First-principles data

With r2SCAN (CP2K, relaxed), we obtain for the Si diffusion step along Si⁰–Si³⁺–O in SiO2/Si(111) interface model A (entry 45, d(Si–Si) = 2.36 Å, ∠Si–O–Si = 141°) at strain ε = -2.0% a formation energy referenced to the atom in crystalline Si of 4.27 eV.